First-principles data

When Zn on C's site in C in Fd-3m (charge +1, 3 unpaired electrons) is calculated with HSE06 (remark: its small supercell probably lowers the symmetry; from a small supercell, whose images affect the defect strongly), the on-site force constant of Zn (softest direction) is 29.8 eV/Å², the on-site force constant of Zn (intermediate direction) is 29.8 eV/Å² and the on-site force constant of Zn (stiffest direction) is 30.0 eV/Å².
We ran r²SCAN on interstitial Zn (Zn_i) in 4H-SiC in No. 186 (4H, q = +2) and found that its on-site force constant of Zn (softest direction) is 21.1 eV/Å², its on-site force constant of Zn (intermediate direction) is 21.1 eV/Å² and its on-site force constant of Zn (stiffest direction) is 21.2 eV/Å².